Computed values

compound & space group & case & method & remark & strain perpendicular to the (001) plane [%] \\
\hline
Hf$_{3}$FeIr$_{2}$ & P4/mmm & -2.4% biaxial strain in the (001) plane & r2SCAN meta-GGA & - & 2.479 \\
Sc$_{3}$CoAg$_{2}$ & P4/mmm & +1.5% biaxial strain in the (001) plane & DFT (PBEsol) & - & -1.827 \\
UAuSb$_{2}$ & P4/nmm & +3% biaxial strain in the (001) plane & DFT (PBEsol) & - & -2.904 \\
YFeIrSi$_{2}$ & I-4m2 & +1% biaxial strain in the (001) plane & r2SCAN meta-GGA & - & -0.710 \\
MnCu4Hg5 & P4/mmm & +2.4% biaxial strain in the (001) plane & r2SCAN meta-GGA & - & -4.076 \\
YbLa$_{2}$O$_{4}$I & P4/mmm & +2% biaxial strain in the (001) plane & HSE06 hybrid DFT & - & -1.260 \\
U2BiN2 & I4/mmm & +1.6% biaxial strain in the (001) plane & DFT (PBEsol) & - & -1.591 \\
ordered Sr$_{0.5}$Ca$_{0.5}$F$_{2}$ & P4/mmm & -1% biaxial strain in the (001) plane & HSE06 hybrid DFT & - & 0.609 \\
WRu3CoSi5 & P4mm & +2.4% biaxial strain in the (001) plane & r2SCAN meta-GGA & - & -1.687 \\
ZrTiZnGa & I-4m2 & -1.2% biaxial strain in the (001) plane & r2SCAN meta-GGA & - & 1.460 \\
Ti$_{2}$Cr & I4/mmm & +1.5% biaxial strain in the (001) plane & r2SCAN meta-GGA & - & -1.584 \\
W$_{2}$Fe$_{6}$SiGe$_{3}$ & I4mm & -2.4% biaxial strain in the (001) plane & r2SCAN meta-GGA & - & 2.239 \\
Pb4GeS5 & I4 & -2.4% biaxial strain in the (001) plane & r2SCAN meta-GGA & - & 0.981 \\
Sc$_{5}$CoGa$_{4}$ & P4/mmm & -3% biaxial strain in the (001) plane & DFT (PBEsol) & - & 4.862 \\
L12 VPd$_{3}$ & - & -0.5% biaxial strain in the (001) plane & r2SCAN meta-GGA & doubtful: the run may have ended in a false, metastable or unconverged electronic or spin state & 0.446 \\
BeCN$_{2}$ & I-42d & -0.75% biaxial strain in the (001) plane & HSE06 hybrid DFT & - & 0.379 \\
Nb$_{2}$Se & P4/nmm & +2% biaxial strain in the (001) plane & r²SCAN+D3(BJ) & - & -1.323 \\
LaCoGe & P4/nmm & -0.75% biaxial strain in the (001) plane & DFT (PBEsol) & - & 0.899 \\
Fe$_{4}$Pd$_{3}$Ni & I4/mmm & +0.8% biaxial strain in the (001) plane & DFT (PBEsol) & - & -0.805 \\
La$_{4}$O$_{3}$ & I4/mmm & -0.5% biaxial strain in the (001) plane & r2SCAN meta-GGA & - & 0.501 \\
FeCo$_{2}$PtN & P4/mmm & -2% biaxial strain in the (001) plane & DFT (PBEsol) & - & 1.528 \\
Mo2VSi2 & P4/mbm & +1.2% biaxial strain in the (001) plane & r2SCAN meta-GGA & - & -1.156 \\
tetragonal LuP5Y4 & I4/m & (001) in-plane biaxial strain of +1% & r2SCAN meta-GGA & - & -0.292 \\
Hf$_{8}$NiCo$_{3}$ & P4/mmm & +0.75% biaxial strain in the (001) plane & r2SCAN meta-GGA & - & -0.934 \\